Compound	Symmetry	Case	Method	Computed band gap [eV]
Pb3Si3N8	R3	-	HSE06@PBE	1.3
Pb3S2Se	I4/mmm	+1% uniaxial strain along [001]	HSE06@PBE	0.7